Calculated properties

Cu$_4$Pd$_4$La$_3$ (Immm, No. 71) / PBEsol / ΔE$_f$: -0.5 eV per atom